Simulation summary

At the DFT (PBE) level, a sheet of WSSe (remark: doubtful) shows an ionization energy of 5.8 eV. At the DFT (PBE) level, an ultrathin sheet of PtPdSe₂S₂ (uniaxial strain of +1.5% parallel to the shortest primitive vector, no Poisson relaxation) (remark: doubtful) shows an ionization energy of 5.7 eV. According to DFT (r2SCAN), a sheet of SnPtS4 (+2% uniaxial strain along a shortest lattice vector) has an ionization energy of 6.5 eV. According to DFT (PBE), an ultrathin sheet of CaH₂O₂ (under an in-plane biaxial strain of +3%) has an ionization energy of 4.9 eV. At the DFT (PBE) level, an ultrathin sheet of AsI₃ (arsenic triiodide) shows an ionization energy of 6.3 eV. At the hybrid DFT (HSE06) level, an ultrathin sheet of tungsten molybdenum oxide (WMoO₆) (under an in-plane biaxial strain of +2%) (remark: doubtful) shows an ionization energy of 9.4 eV. At the DFT (PBE) level, an ultrathin sheet of WTe₂ (tungsten ditelluride) (under an in-plane biaxial strain of -0.75%) shows an ionization energy of 4.7 eV. According to LAK, a sheet of SiP has an ionization energy of 6.1 eV.